Computed values

r²SCAN predicts that InGeGaTe$_3$ (I4mm) has a mean atomic volume of 28.2 Å3/atom.

rVV10 gives SeS (P1) ((010) in-plane biaxial strain of +3%) (remark: doubtful: it relaxed to a cell whose proportions differ from the given one's by over 8%) a calculated E$_{gap}$ of 0.74 eV.